DFT results

HZO (HfZrO4) in Pc, sulfur replacing oxygen (S_O), polar orthorhombic phase, Hf and Zr in alternate (001) planes, charge +1, spin 1/2, on the O site with 2 Hf and 1 Zr at a mean 2.11 Å, about C1 symmetry, nucleus: O with 2 Zr at 2.05 to 2.14 Å and 1 Hf at 2.14 Å, 3.02 Å from the atom with the most spin
functional: r2SCAN on HSE06 geometries
remark: this charge is never the stable one
electric quadrupole interaction constant eQV_zz/h of O-17: 2.00 MHz
∫(ρ↑ − ρ↓) dV over the atom's Voronoi cell: 0.018 electrons

the gas-phase dissociation As(NEtMe)2(OH) → As(NEtMe)(OH) + NEtMe
functional: ωB97M-V//ωB97X-D3(BJ)
remark: not checked against measurements
energy required to break the bond at T = 0 K: 2.56 eV